Simulation summary

We ran HSE06 on r2SCAN geometries on a Ga atom (neighbours O at 1.84, 1.84 and 1.87 Å; nearest metal Ga at 2.69 Å; 3.18 Å from the defect) with the most spin in its sphere at an O vacancy holding one H (charge 0; as H on metal; the missing O was bonded to 3 Ga; nearest metals Ga at 1.5 Å, Ga at 2.9 Å, Ga at 3.1 Å, Ga at 3.2 Å and Ga at 3.3 Å) in a-Ga-Zn-O (cation ratio Ga:Zn = 5:1) (remark: not checked against measurements; a learned potential made the glass; this method's Ga and In couplings were 30 to 70% too small in two measured radicals; the isotropic part lacks core polarization; this form is never the stable one in HSE06) and found that its isotropic ⁶⁹Ga hyperfine coupling is 1658 MHz, its principal ⁶⁹Ga hyperfine value (smallest in size) is 1584 MHz, its principal ⁶⁹Ga hyperfine value (middle in size) is 1589 MHz and its principal ⁶⁹Ga hyperfine value (largest in size) is 1801 MHz.

When a Ga atom (neighbours O at 1.86, 1.96, 1.97, 1.97 and 2.01 Å; nearest metal Ga at 3.04 Å; 4.2 Å from the defect) at an O vacancy holding one H (charge 0; as H on metal; the missing O was bonded to 4 Ga; nearest metals Ga at 1.7 Å, Ga at 2.2 Å, Ga at 2.2 Å, Ga at 2.3 Å and Ga at 3.4 Å) in amorphous Ga2O3 is calculated with r2SCAN (remark: not checked against measurements; a learned potential made the glass; this method's Ga and In couplings were 30 to 70% too small in two measured radicals; the isotropic part lacks core polarization; this form is never the stable one in HSE06), the isotropic ⁶⁹Ga hyperfine coupling is 99.0 MHz, the principal ⁶⁹Ga hyperfine value (smallest in size) is 96.0 MHz, the principal ⁶⁹Ga hyperfine value (middle in size) is 96.0 MHz and the principal ⁶⁹Ga hyperfine value (largest in size) is 104 MHz.